Ti2N (No. 136), F interstitial (F_i), under 1 bar of F2, if no compound forms by RPBE on rescaled r²SCAN geometries (remark: not checked against measurements; beyond the dilute limit, so only a formal value) → log10 of the solubility in F atoms per host atom (100 °C) 23.1, log10 of the solubility in F atoms per host atom (400 °C) 11.0, log10 of the solubility in F atoms per host atom (800 °C) 5.4
gaseous RhCp(CO)2⁺, doublet, cation of: dicarbonyl(cyclopentadienyl)rhodium by ωB97X-D3(BJ) → shortest Rh-C distance (center to ligand) 1.963 Å, longest Rh-C distance (center to ligand) 2.248 Å, C-Rh-C angle 96 degrees, C-Rh-Cp angle 129 degrees
amorphous phase of In-Ga-Zn-O with 1:2:1 cation stoichiometry, O atom (bonded to 1 In and 2 Zn; 3.38 Å from the defect) at interstitial H (charge -1; as a hydroxyl; nearest metals Zn at 2.5 Å, Zn at 2.5 Å, Zn at 2.5 Å, Ga at 3.2 Å and Ga at 3.2 Å) by HSE06 on r²SCAN geometries (remark: such values missed their lab check; a learned potential made the glass; metals trap two of the electrons, and in HSE06 such forms are almost never as stable as charge +1; includes a lasting rearrangement of the glass) → quadrupole coupling C_Q of ¹⁷O 5.11 MHz
isolated Cu adatom on a monolayer of Co grown pseudomorphically on Cu(100) by r²SCAN+rVV10 (remark: this method missed its lab check on metal adatoms; the added element's arrangement is assumed) → adsorption energy from the free atom (negative if bound) -3.657 eV
Pt6Si5 (No. 11) by RPBE//rev-vdW-DF2 → energy of formation -0.66 eV per atom
w-Al0.75Sc0.25N:Y with Y at 12.5% of cation sites, stress-free, one quasi-random Al30Sc12Y6N48 cell, uniform polarization reversal through the layered hexagonal structure by GGA-PBEsol (remark: the same calculation in r2SCAN+rVV10 missed its lab check; real films switch at far lower fields) → intrinsic coercive field from the path's steepest slope (forward) 11.2 MV/cm, intrinsic coercive field from the path's steepest slope (backward) 11.3 MV/cm
gaseous Ru(allyl)(CO), name: (allyl)(carbonyl)ruthenium by ωB97X-D3(BJ) → shortest Ru-C distance (center to ligand) 1.878 Å, longest Ru-C distance (center to ligand) 2.229 Å, C-Ru-allyl angle 129 degrees
amorphous-phase Al2O3, one H2O molecule, at one cell's lowest site, centred 2 Å from the nearest atom of the undisturbed glass, closest contact H to O 1.42 Å, at rest by r²SCAN+rVV10 (remark: a learned potential made the glass; for the intact gas, which may also react with the glass) → harmonic wavenumber of the guest with the glass held still (7th highest mode) 590 cm-1, harmonic wavenumber of the guest with the glass held still (8th highest mode) 390 cm-1, harmonic wavenumber of the guest with the glass held still (9th highest mode) 250 cm-1